formula  case  theory  remark  lg A at 900 °C (prefactor A in s⁻¹, incl. ZPVE contribution)
phosphosilicate glass with one P to eight Si (modelled as Si32P4O74)  reaction P-O + HBr → P-Br + H-O of one molecule with one P-O bond, at one 1.55 Å bond picked as typical, with the attacked P bonded to 4 O, and the leaving O to 1 P and 1 Si at an angle of 152° to the bond  transition-state theory on r2SCAN+rVV10  not checked against measurements; the glass is a bond-switching model; rough, as the saddle's unstable mode wasn't resolved; no tunnelling or back reaction  12.0